bare Ru(0001) surface, H2O adsorbed on a full inhibitor layer of CF3COOH (bound by CF3COOH → C2O2F3* + ½ H2; 6.3 per nm²), slab cell with a surface area of 1.57 nm²
functional: r2SCAN+rVV10
change in the cell's dipole moment on adsorption (positive if its positive end points outward): 0.11 e Å
change in work function on adsorption: -0.14 eV
zero-point correction to the adsorption energy: 0.15 eV
harmonic entropy of adsorption (250 °C, 1 bar): -166 J/(mol K)

bare (100) face of TiN, RuO4 adsorbed on a full inhibitor layer of 1-hexyne (bound by BuCCH → C6H9* + ½ H2; 5.6 per nm²), slab cell with a surface area of 1.78 nm²
functional: r2SCAN+rVV10
remark: it binds more strongly between the inhibitors; its electronic state is in doubt; the adsorbed precursor is ionized, so this holds only at about one per cell
shortest distance from the molecule's Ru to an inhibitor's H: 3.05 Å
height of the precursor's Ru above the undisturbed layer's top heavy atom: 2.1 Å
net Bader charge of the adsorbed molecule: -0.43 e

amorphous HfO2 with 6.7 OH per nm², reaction [C4H7O2]* + HfCl4 → Cl* + [C4H7O2]HfCl3* at a full inhibitor layer of butanoic acid (bound by nPrCOOH + OH* → C4H7O2* + H2O; 5.0 per nm²), 1.19 nm² cell
functional: r2SCAN+rVV10
remark: not checked against measurements; a higher saddle may lie on the way; an unconfirmed saddle; one patch of a glass that a learned potential made
transition-state energy (relative to the separated reactants): 0.19 eV
activation barrier (from the adsorbed state): 0.65 eV

bare W(110) surface, reaction Mo(MeCp)(CO)2(NO) → O* + C8H7MoNO2* (Mo(MeCp)(CO)2(NO) = dicarbonyl(methylcyclopentadienyl)(nitrosyl)molybdenum) at a full inhibitor layer of aniline (bound by aniline → C6H6N* + ½ H2; 2.7 per nm²), slab cell with a surface area of 1.48 nm²
functional: rev-vdW-DF2//r2SCAN+rVV10
remark: not checked against measurements; a product has no bond to the surface, and might desorb
reaction energy (from the separated reactants to the adsorbed products): -2.32 eV

bare Cu(111), reaction [C4H9S]* + AlEt3 → Et* + [C4H9S]AlEt2 (AlEt3 = triethylaluminium) at a full inhibitor layer of butanethiol (bound by BuSH → C4H9S* + ½ H2; 6.1 per nm²), 1.48 nm² cell, gas at 10 Pa
functional: transition-state theory on optB88-vdW//r2SCAN+rVV10
remark: not checked against measurements; a higher saddle may lie on the way; a surface atom is drawn up, over an unknown barrier; an inhibitor lifts off the surface, over an unknown barrier; an unconfirmed saddle; with estimated vibrations
Arrhenius activation energy of the reaction from the adsorbed state (250 °C): 1.62 eV
log10 of the rate constant of the reaction from the adsorbed state in s⁻¹ (250 °C): -3.1
log10 of the reverse rate constant in s⁻¹ (250 °C): 9.5
log10 of the reaction probability per collision (250 °C): -16.1

amorphous MoO3 with 4.1 OH per nm² (a model of molybdenum's native oxide), carrying the product of MoOCl4 → MoOCl3* + Cl*, reaction MoOCl3* + H2 → MoHOCl2* + HCl, cell footprint 1.46 nm², gas pressure set to 10 Pa
functional: transition-state theory on optB88-vdW//r2SCAN+rVV10
remark: not checked against measurements; a higher saddle may lie on the way; a lower path may exist; one patch of a glass that a learned potential made; the precursor's own reaction is doubtful
log10 of the net rate per site in s⁻¹, ignoring competing reactions (150 °C): -14.9
log10 of the net rate per site in s⁻¹, ignoring competing reactions (250 °C): -11.6
log10 of the net rate per site in s⁻¹, ignoring competing reactions (350 °C): -9.3
log10 of the net rate per site in s⁻¹, ignoring competing reactions (450 °C): -7.7

β-Si3N4(0001) with 6.0 OH and 6.0 NH per nm², carrying the product of O-H* + Ru(PhEt)(Et-chd) → O-Ru(PhEt)(Et-chd·H)*, reaction Ru(PhEt)(Et-chd·H)* + H2 → RuH(PhEt)* + Et-chd·H2, cell footprint 1.50 nm², gas pressure set to 10 Pa
functional: transition-state theory on r2SCAN+rVV10
remark: not checked against measurements; a lower path may exist; the slab has a lower form
Arrhenius activation energy of the reaction from the adsorbed state (250 °C): 0.72 eV
log10 of the prefactor of the reaction from the adsorbed state in s⁻¹ (250 °C): 10.7
log10 of the rate constant of the reaction from the adsorbed state in s⁻¹ (250 °C): 3.7
log10 of the reaction probability per collision (250 °C): -9.7

a-SiO₂ with an OH site density of 4.1 sites/nm², reaction O-H* + MoCl5 → O-MoCl4* + HCl at a full inhibitor layer of benzoic acid (bound by PhCOOH + OH* → C7H5O2* + H2O; 3.4 per nm²), cell footprint 1.45 nm², gas pressure set to 10 Pa
functional: transition-state theory on r2SCAN+rVV10
remark: not checked against measurements; a higher saddle may lie on the way; one patch of a glass that a learned potential made; the slab has a lower form; with estimated vibrations
log10 of the net rate per site in s⁻¹, ignoring competing reactions (250 °C): -23.3
log10 of the net rate per site in s⁻¹, ignoring competing reactions (400 °C): -18.2
log10 of the net rate per site in s⁻¹, ignoring competing reactions (550 °C): -15.0